## BaBeAsH in P3m1
DSH results
computed smallest direct gap: 2.878 eV

## MgCd₄Se₅ in I4̄m2, tetragonal
MGGAC results
computed smallest direct gap: 2.126 eV